HISS run on BaCdSn (space group Cmcm, No. 63) finished: volume = 34.4 Å³ per atom